First-principles data

Within HSE06 on r2SCAN geometries, a Ga atom (bonded to 4 O at 1.80 to 1.89 Å) (the lower in coupling of 2 such) in amorphous InGaZnO$_4$ quenched at 270 K/ps (quenched, defect-free, sample ID 8) (remark: such values missed their lab check; a learned potential made the glass) is found to have a NQCC C_Q for Ga-71 of -21.0 MHz.